First-principles data

- W8NbMo [P-1], -4.5% biaxial strain in the (001) plane: AM05 mean density of states in a window of roughly ±0.2 eV centred on E_F 0.450 states/eV per atom
- Ga3AlP3Sb [R3m], on the lattice of Ga3AlP3As: HSE06 hybrid DFT calculated smallest valence-to-conduction band gap at the same k-point 0.780 eV
- PdSe2 [P21/c], -1% (001) biaxial strain: TASK calculated smallest valence-to-conduction band gap at the same k-point 0.677 eV
- Li6InSn [P-6m2], on the lattice of Mg6InSn: HSE12s mean density of states in a window of roughly ±0.2 eV centred on E_F 0.423 states/eV per atom
- IrScMgSi [F-43m]: MACE-MPA-0 (machine-learned potential) lowest zone-center optical phonon frequency (negative if imaginary) 112.2 cm-1
- GaRh7 [Fm-3m], in the unit cell of Co7Ga: DFT (PBEsol) (remark: without LO-TO splitting) highest phonon wavenumber at q = 0 (without LO–TO splitting) 445 cm-1
- Be4SiC3N8 [C2]: DFT (PBEsol) static k value 8
- AlCu2Rh [P4/mmm]: DFT (PBEsol) lowest zone-center optical phonon frequency (negative if imaginary) 166.2 cm-1, basal-plane ρ_e-ph at 300 K 7.631 μΩ·cm, e-ph resistivity at 300 K (I ∥ c) 20.70 μΩ·cm, electron-phonon coupling constant λ 0.254, electron mean free path λ (300 K) 15.90 nm
- NiAg3In2 [P-3m1]: PET-OMat-S (machine-learned potential) volume 18 Å^3/atom
- ordered Sn0.5Ge2.5N4 [F-43m]: DFT (PBEsol) volume 11 Å^3/atom
- Ti2PdAu [Fm-3m], on the lattice of Sc2PdAu: DFT-LDA net magnetic moment μ 0.0 μB/atom
- ordered VI1.25Br0.75 [Cm]: r²SCAN+D3(BJ) (remark: not the ground state) highest phonon frequency at q = 0 for the cell used in the calculation 233.8 cm-1, largest atomic spin magnetic moment 2.738 μB, E_mix (ref. VI2 and VBr2, both P-3m1) 12.98 meV per atom